{"compound": "cubic InAl3As4", "space_group": "P-43m", "system": "Ni-on-Al substitution (Ni_{Al}), alloy with ordered site occupancies", "method": "HSE", "dNN(Ni–As) at q = 0 [Å]": 2.40, "nickel displacement from the lattice site in the 0 charge state [Å]": 0.01, "dNN(Ni–As) at q = -1 [Å]": 2.41, "nickel displacement from the lattice site in the -1 charge state [Å]": 0.13, "dNN(Ni–As) at q = -2 [Å]": 2.39, "nickel displacement from the lattice site in the -2 charge state [Å]": 0.00}